PET-MAD-S 1.6 (machine-learned potential) predicts that Zr₄SiCdC₂ [No. 187] has a polycrystalline shear modulus in the Voigt-Reuss-Hill approximation of 51.30 GPa, a Hill Young's modulus EH of 134.8 GPa, an elastic stiffness constant C11 of 211.2 GPa, an elastic stiffness constant C12 of 73.91 GPa, an elastic stiffness constant C13 of 83.07 GPa and an elastic stiffness constant C33 of 186.7 GPa.
SevenNet-0 (machine-learned potential) gives BaHOI [No. 186] a polycrystalline shear modulus in the Voigt-Reuss-Hill approximation of 9.26 GPa, a Hill Young's modulus EH of 24.55 GPa, an elastic stiffness constant C11 of 40.57 GPa, an elastic stiffness constant C12 of 19.63 GPa, an elastic stiffness constant C13 of 11.17 GPa and an elastic stiffness constant C33 of 46.12 GPa.
r²SCAN predicts that NiHgF6 [R-3] has a polycrystalline shear modulus in the Voigt-Reuss-Hill approximation of 14.80 GPa, a Hill Young's modulus EH of 39.69 GPa, an elastic stiffness constant C11 of 61.73 GPa, an elastic stiffness constant C12 of 22.21 GPa and an elastic stiffness constant C13 of 34.69 GPa.
SevenNet-l3i5 (machine-learned potential) gives PtHf₃ [No. 223] (keeping the Ti₃Pt lattice) a polycrystalline shear modulus in the Voigt-Reuss-Hill approximation of 76.32 GPa, a Hill Young's modulus EH of 215.4 GPa, an elastic stiffness constant C11 of 558.4 GPa, an elastic stiffness constant C12 of 325.9 GPa, an elastic stiffness constant C44 of 57.22 GPa and a Poisson's ratio from the Hill-averaged bulk and shear moduli of 0.411.
MACE-MPA-0 (machine-learned potential) predicts that ZnPd₂Ni₅ [No. 139] has a polycrystalline shear modulus in the Voigt-Reuss-Hill approximation of 72.08 GPa, a Hill Young's modulus EH of 190.0 GPa, an elastic stiffness constant C11 of 245.5 GPa, an elastic stiffness constant C12 of 125.4 GPa, an elastic stiffness constant C13 of 152.8 GPa and an elastic stiffness constant C33 of 211.2 GPa.
SevenNet-0 (machine-learned potential) gives Ca2Zn7Al [P-4m2] a polycrystalline shear modulus in the Voigt-Reuss-Hill approximation of 13.12 GPa, a Hill Young's modulus EH of 36.40 GPa, an elastic stiffness constant C11 of 62.28 GPa, an elastic stiffness constant C12 of 43.48 GPa, an elastic stiffness constant C13 of 51.36 GPa and an elastic stiffness constant C33 of 81.23 GPa.
r²SCAN predicts that AlRu₇ [No. 225] has a polycrystalline shear modulus in the Voigt-Reuss-Hill approximation of 149.4 GPa, a Hill Young's modulus EH of 384.3 GPa, an elastic stiffness constant C11 of 438.4 GPa, an elastic stiffness constant C12 of 229.6 GPa, an elastic stiffness constant C44 of 190.0 GPa and a Poisson's ratio from the Hill-averaged bulk and shear moduli of 0.286.
PET-OMat-S (machine-learned potential) gives Cr3NbV2N6 [P3m1] a polycrystalline shear modulus in the Voigt-Reuss-Hill approximation of 110.6 GPa, a Hill Young's modulus EH of 291.6 GPa, an elastic stiffness constant C11 of 426.8 GPa, an elastic stiffness constant C12 of 189.7 GPa, an elastic stiffness constant C13 of 211.4 GPa and an elastic stiffness constant C33 of 341.1 GPa.
r²SCAN predicts that L12 SnPd₃ has a polycrystalline shear modulus in the Voigt-Reuss-Hill approximation of 62.22 GPa, a Hill Young's modulus EH of 166.1 GPa, an elastic stiffness constant C11 of 231.2 GPa, an elastic stiffness constant C12 of 136.0 GPa, an elastic stiffness constant C44 of 74.45 GPa and a Poisson's ratio from the Hill-averaged bulk and shear moduli of 0.335.
MACE-MPA-0 (machine-learned potential) predicts that Nb2Cu3Ir [P63/mmc] has a polycrystalline shear modulus in the Voigt-Reuss-Hill approximation of 55.11 GPa, a Hill Young's modulus EH of 151.2 GPa, an elastic stiffness constant C11 of 275.3 GPa, an elastic stiffness constant C12 of 174.6 GPa, an elastic stiffness constant C13 of 149.2 GPa and an elastic stiffness constant C33 of 281.6 GPa.
PET-MAD-S 1.6 (machine-learned potential) predicts that KCsH₂Cl₄ [No. 97] has a polycrystalline shear modulus in the Voigt-Reuss-Hill approximation of 5.03 GPa, a Hill Young's modulus EH of 13.54 GPa, an elastic stiffness constant C11 of 20.34 GPa, an elastic stiffness constant C12 of 16.56 GPa, an elastic stiffness constant C13 of 10.36 GPa and an elastic stiffness constant C33 of 18.80 GPa.
r²SCAN predicts that CaBa₂SeO₆ [No. 225] has a polycrystalline shear modulus in the Voigt-Reuss-Hill approximation of 75.33 GPa, a Hill Young's modulus EH of 187.9 GPa, an elastic stiffness constant C11 of 232.6 GPa, an elastic stiffness constant C12 of 69.79 GPa and an elastic stiffness constant C44 of 71.54 GPa.
PET-MAD-S 1.6 (machine-learned potential) predicts that RuBaPF [No. 129] has a polycrystalline shear modulus in the Voigt-Reuss-Hill approximation of 42.57 GPa, a Hill Young's modulus EH of 106.8 GPa, an elastic stiffness constant C11 of 146.5 GPa, an elastic stiffness constant C12 of 48.18 GPa, an elastic stiffness constant C13 of 41.73 GPa and an elastic stiffness constant C33 of 104.4 GPa.
PET-MAD-S 1.6 (machine-learned potential) gives RhSr₂BaO₅ [No. 71] a polycrystalline shear modulus in the Voigt-Reuss-Hill approximation of 57.24 GPa, a Hill Young's modulus EH of 146.7 GPa, a Poisson's ratio from the Hill-averaged bulk and shear moduli of 0.281, a longitudinal sound velocity vl (polycrystalline) of 5.567 km s⁻¹, a transverse acoustic velocity vT in polycrystalline form of 3.072 km s⁻¹ and a Debye temperature (elastic) of 412.6 K.
MACE-MPA-0 (machine-learned potential) predicts that KH₂PO₃Se [No. 8] has a polycrystalline shear modulus in the Voigt-Reuss-Hill approximation of 8.87 GPa, a Hill Young's modulus EH of 23.26 GPa, a Poisson's ratio from the Hill-averaged bulk and shear moduli of 0.310, a longitudinal sound velocity vl (polycrystalline) of 3.546 km s⁻¹, a transverse acoustic velocity vT in polycrystalline form of 1.860 km s⁻¹ and a Debye temperature (elastic) of 245.2 K.
PBEsol predicts that PtCaP₆ [No. 12] (keeping the SrPtP₆ lattice) has a polycrystalline shear modulus in the Voigt-Reuss-Hill approximation of 23.91 GPa, a Hill Young's modulus EH of 59.79 GPa, a Poisson's ratio from the Hill-averaged bulk and shear moduli of 0.251, a longitudinal sound velocity vl (polycrystalline) of 4.137 km s⁻¹, a transverse acoustic velocity vT in polycrystalline form of 2.387 km s⁻¹ and a Debye temperature (elastic) of 286.8 K.
PET-OMAD-S (machine-learned potential) gives ZnCd₃Te₂Se₂ [No. 6] (ordered, space group P1, 58% unlike pairs) a polycrystalline shear modulus in the Voigt-Reuss-Hill approximation of 16.10 GPa, a Hill Young's modulus EH of 43.35 GPa, a highest phonon frequency at q = 0 for the cell used in the calculation of 211.5 cm^-1, a ΔE relative to the C2 configuration of 5.647 meV per atom, a Poisson's ratio from the Hill-averaged bulk and shear moduli of 0.346 and a longitudinal sound velocity vl (polycrystalline) of 3.450 km s⁻¹.
r²SCAN gives In₄Ga₂AsSb₅ [No. 25] a polycrystalline shear modulus in the Voigt-Reuss-Hill approximation of 25.85 GPa, a Hill Young's modulus EH of 65.53 GPa, a Poisson's ratio from the Hill-averaged bulk and shear moduli of 0.268, an empirically estimated Vickers hardness of 3.903 GPa, a longitudinal sound velocity vl (polycrystalline) of 3.827 km s⁻¹ and a transverse acoustic velocity vT in polycrystalline form of 2.155 km s⁻¹.
MACE-MPA-0 (machine-learned potential) predicts that AgIr₅ [No. 123] has a polycrystalline shear modulus in the Voigt-Reuss-Hill approximation of 116.2 GPa, a Hill Young's modulus EH of 304.8 GPa, an elastic stiffness constant C11 of 562.5 GPa, an elastic stiffness constant C12 of 161.8 GPa, an elastic stiffness constant C13 of 176.1 GPa and an elastic stiffness constant C33 of 340.9 GPa.
PET-OMat-S (machine-learned potential) predicts that Pb₃CoMn₂ [No. 65] has a polycrystalline shear modulus in the Voigt-Reuss-Hill approximation of 20.80 GPa, a Hill Young's modulus EH of 8.29 GPa, a Poisson's ratio from the Hill-averaged bulk and shear moduli of -0.801, a longitudinal sound velocity vl (polycrystalline) of 1.641 km s⁻¹, a transverse acoustic velocity vT in polycrystalline form of 1.395 km s⁻¹ and a Debye temperature (elastic) of 158.9 K.
rigid-ion Morse (force field) gives Ti₃Sr₂O₈ [No. 12] a polycrystalline shear modulus in the Voigt-Reuss-Hill approximation of 35.05 GPa, a Hill Young's modulus EH of 94.68 GPa, a Poisson's ratio from the Hill-averaged bulk and shear moduli of 0.351, a longitudinal sound velocity vl (polycrystalline) of 6.089 km s⁻¹, a transverse acoustic velocity vT in polycrystalline form of 2.919 km s⁻¹ and a Debye temperature (elastic) of 406.6 K.
PBEsol gives Ca₂SbI [No. 156] a polycrystalline shear modulus in the Voigt-Reuss-Hill approximation of 4.87 GPa, a Hill Young's modulus EH of 13.79 GPa, an elastic stiffness constant C11 of 43.92 GPa, an elastic stiffness constant C12 of 17.05 GPa and an elastic stiffness constant C13 of 18.82 GPa.
SG4 gives GaAlAs2 [C2/m] a polycrystalline shear modulus in the Voigt-Reuss-Hill approximation of 36.76 GPa, a Hill Young's modulus EH of 93.12 GPa, a Poisson's ratio from the Hill-averaged bulk and shear moduli of 0.267, an empirically estimated Vickers hardness of 5.551 GPa, a longitudinal sound velocity vl (polycrystalline) of 5.112 km s⁻¹ and a transverse acoustic velocity vT in polycrystalline form of 2.884 km s⁻¹.
MACE-MPA-0 (machine-learned potential) gives LiZr3O6 [Cm] a polycrystalline shear modulus in the Voigt-Reuss-Hill approximation of 41.67 GPa, a Hill Young's modulus EH of 112.5 GPa, a Poisson's ratio from the Hill-averaged bulk and shear moduli of 0.350, a longitudinal sound velocity vl (polycrystalline) of 6.103 km s⁻¹, a transverse acoustic velocity vT in polycrystalline form of 2.932 km s⁻¹ and a Debye temperature (elastic) of 418.5 K.
SevenNet-0 (machine-learned potential) gives Sn2GeSiO8 [I-4] a polycrystalline shear modulus in the Voigt-Reuss-Hill approximation of 43.15 GPa, a Hill Young's modulus EH of 119.9 GPa, an elastic stiffness constant C11 of 330.9 GPa, an elastic stiffness constant C12 of 196.3 GPa, an elastic stiffness constant C13 of 124.9 GPa and an elastic stiffness constant C33 of 183.8 GPa.
SevenNet-l3i5 (machine-learned potential) gives Al₅NiRhRu₃ [No. 99] a polycrystalline shear modulus in the Voigt-Reuss-Hill approximation of 52.76 GPa, a Hill Young's modulus EH of 144.9 GPa, an elastic stiffness constant C11 of 298.2 GPa, an elastic stiffness constant C12 of 144.3 GPa, an elastic stiffness constant C13 of 143.3 GPa and an elastic stiffness constant C33 of 260.7 GPa.
PET-OMat-S (machine-learned potential) gives Ni₃Fe₃V₂ [No. 47] a polycrystalline shear modulus in the Voigt-Reuss-Hill approximation of 94.51 GPa, a Hill Young's modulus EH of 233.9 GPa, a Poisson's ratio from the Hill-averaged bulk and shear moduli of 0.237, a longitudinal sound velocity vl (polycrystalline) of 5.808 km s⁻¹, a transverse acoustic velocity vT in polycrystalline form of 3.408 km s⁻¹ and a Debye temperature (elastic) of 500.3 K.
PET-OMAD-S (machine-learned potential) predicts that NbPd2Al [P63/mmc] has a polycrystalline shear modulus in the Voigt-Reuss-Hill approximation of 65.64 GPa, a Hill Young's modulus EH of 174.9 GPa, an elastic stiffness constant C11 of 259.6 GPa, an elastic stiffness constant C12 of 138.1 GPa, an elastic stiffness constant C13 of 110.3 GPa and an elastic stiffness constant C33 of 334.0 GPa.
PET-OMAD-S (machine-learned potential) gives Sn₄Ag₅ [No. 139] a polycrystalline shear modulus in the Voigt-Reuss-Hill approximation of 4.76 GPa, a Hill Young's modulus EH of 13.98 GPa, a Poisson's ratio from the Hill-averaged bulk and shear moduli of 0.468, a longitudinal sound velocity vl (polycrystalline) of 2.935 km s⁻¹, a transverse acoustic velocity vT in polycrystalline form of 0.719 km s⁻¹ and a Debye temperature (elastic) of 89.57 K.
PET-OMat-S (machine-learned potential) gives PdCo₄ [No. 139] a polycrystalline shear modulus in the Voigt-Reuss-Hill approximation of 88.17 GPa, a Hill Young's modulus EH of 223.6 GPa, an elastic stiffness constant C11 of 302.2 GPa, an elastic stiffness constant C12 of 58.44 GPa, an elastic stiffness constant C13 of 127.9 GPa and an elastic stiffness constant C33 of 215.9 GPa.
MACE-MPA-0 (machine-learned potential) gives Co₂Zr₂Sc₃ [No. 12] a polycrystalline shear modulus in the Voigt-Reuss-Hill approximation of 35.62 GPa, a Hill Young's modulus EH of 93.05 GPa, a Poisson's ratio from the Hill-averaged bulk and shear moduli of 0.306, a longitudinal sound velocity vl (polycrystalline) of 4.921 km s⁻¹, a transverse acoustic velocity vT in polycrystalline form of 2.602 km s⁻¹ and a Debye temperature (elastic) of 321.1 K.
SevenNet-0 (machine-learned potential) gives SnGeO4 [Cmmm] a polycrystalline shear modulus in the Voigt-Reuss-Hill approximation of 97.60 GPa, a Hill Young's modulus EH of 251.2 GPa, a Poisson's ratio from the Hill-averaged bulk and shear moduli of 0.287, a longitudinal sound velocity vl (polycrystalline) of 7.179 km s⁻¹, a transverse acoustic velocity vT in polycrystalline form of 3.924 km s⁻¹ and a Debye temperature (elastic) of 583.2 K.